compound & space group & system & theory & remark & result \\
\hline
rhombohedral Bi & - & - & PET-OMat-S (machine-learned potential) & - & lowest ω_opt(Γ) (< 0 if imaginary) 79.07 cm⁻¹ \\
InScCu2O2Te2 & P4mm & at 15 GPa & PET-OMat-S (machine-learned potential) & - & lowest ω_opt(Γ) (< 0 if imaginary) 69.06 cm⁻¹ \\
Nb₂Pb & #139 & - & vdW-DF3-opt1 & - & lowest ω_opt(Γ) (< 0 if imaginary) 135.9 cm⁻¹ \\
La₃YSb₄ & #65 & - & r2SCAN & - & lowest ω_opt(Γ) (< 0 if imaginary) 60.99 cm⁻¹ \\
RbPtO6I & P312 & +1.6% biaxial strain in the (11-20) plane & r2SCAN & - & lowest ω_opt(Γ) (< 0 if imaginary) 61.24 cm⁻¹; mean high-frequency relative permittivity 3.676; n_avg (long-wavelength limit, mean over directions) 1.917 \\
CaMg2H6 & P4/mmm & on the lattice of SrMg2H6 & vdW-DF-C09 & - & lowest ω_opt(Γ) (< 0 if imaginary) 119.3 cm⁻¹ \\
MoRuIrO₆ & #156 & +0.5% (0001) biaxial strain & PET-OMat-S (machine-learned potential) & - & lowest ω_opt(Γ) (< 0 if imaginary) 144.5 cm⁻¹ \\
Ag₂AlGaS₄ & #82 & - & PET-OMAD-S (machine-learned potential) & - & lowest ω_opt(Γ) (< 0 if imaginary) 34.73 cm⁻¹ \\
In₂S₃ & #60 & - & PBEsol & - & lowest ω_opt(Γ) (< 0 if imaginary) 56.76 cm⁻¹ \\
YHBr2 & P63/mmc & -2.4% biaxial strain in the (0001) plane & PET-MAD-S 1.6+D3(BJ) (machine-learned potential) & - & lowest ω_opt(Γ) (< 0 if imaginary) 19.41 cm⁻¹ \\
Hf₃S₂SeTe₃ & #146 & -1% (0001) biaxial strain & rVV10 & - & lowest ω_opt(Γ) (< 0 if imaginary) 59.94 cm⁻¹ \\
Hf2CrN & P63/mmc & - & HSE06 & not the ground state; doubtful & lowest ω_opt(Γ) (< 0 if imaginary) 30.90 cm⁻¹ \\